Within HSE06 on r2SCAN geometries, an O atom (bonded to 2 Ga and 1 Zn; 2.98 Å from the defect) at an O vacancy holding one H (charge -1; as H on metal; the missing O was bonded to 2 Ga and 1 Zn; nearest metals Zn at 1.7 Å, Ga at 1.7 Å, Ga at 2.9 Å, Ga at 3.5 Å and In at 3.8 Å) in a-InGaZnO4 at a low density of 4.75 g/cm³ (remark: such values missed their lab check; a learned potential made the glass; metals trap two of the electrons, and in HSE06 such forms are almost never as stable as charge +1) is found to have a ¹⁷O quadrupolar coupling constant C_Q of 6.25 MHz.